Simulation summary

Q: What does r2SCAN with spin–orbit coupling give for n-type conduction in rhombohedral perovskite LaGaO<sub>3</sub>?
A: The Seebeck coefficient at 900 K and a carrier concentration of 1e+18 cm⁻³ is -551 uV/K, the Seebeck coefficient at 900 K and a carrier concentration of 1e+19 cm⁻³ is -354 uV/K, the Seebeck coefficient at 900 K and a carrier concentration of 1e+20 cm⁻³ is -172 uV/K and the Seebeck coefficient at 900 K and a carrier concentration of 1e+21 cm⁻³ is -67 uV/K.

Task: estimate the r2SCAN with spin–orbit coupling result for TiFeRhAl (space group #216) (remark: The undoped crystal's own electrons and holes change the coefficient by 10 μV/K or more up to 10¹⁹ per cm³ at 600 K and up to 10²⁰ at 900 K, and the second set's often at heavier doping and lower temperature too. Those values hang on the gap, and on giving electrons and holes the same relaxation time. HSE06 gives these bands a gap of 1.28 eV).
Answer: Seebeck coefficient S of the undoped material at 300 K 114 uV/K, Seebeck coefficient S of the undoped material at 600 K 69 uV/K and Seebeck coefficient S of the undoped material at 900 K 55 uV/K

Task: estimate the r2SCAN with spin–orbit coupling result for n-type conduction in GaNbF<sub>6</sub> (space group #148) (remark: The electrons are so heavy that they may hop rather than move in bands, which the calculation assumes).
Answer: Seebeck coefficient at 900 K and a carrier concentration of 1e+18 cm⁻³ -867 uV/K, Seebeck coefficient at 900 K and a carrier concentration of 1e+19 cm⁻³ -669 uV/K, Seebeck coefficient at 900 K and a carrier concentration of 1e+20 cm⁻³ -470 uV/K and Seebeck coefficient at 900 K and a carrier concentration of 1e+21 cm⁻³ -271 uV/K

Task: estimate the r2SCAN+rVV10 result for Hg2CdTe3 (space group Cc) (at 300 K).
Answer: median mean free path of heat carriers 14 nm, median group velocity of heat-carrying phonons 1.3 km s⁻¹ and median lifetime of heat-carrying phonons 13 ps